crystal; system; functional; WBI(Hf–N_leaving); charge of the central Hf in Knizia's intrinsic atomic orbital scheme [e]; leaving-nitrogen IAO charge [e]; Wiberg bond index (WBI) for the incipient Hf–F bond
second transition state in the aqueous cleavage of the Hf-N bond of HfF3-NHHf(OH)3 (a cluster model of the oxidised surface of a nitride of Hf) by HF2⁻; "3 further explicit waters, etchant at 1 mol/L, a path on which the metal first binds the new group; at this point: Hf-F forms and H transfer"; ωB97M-V/SMD//B3LYP-D4; 0.49; 1.85; -1.00; 0.09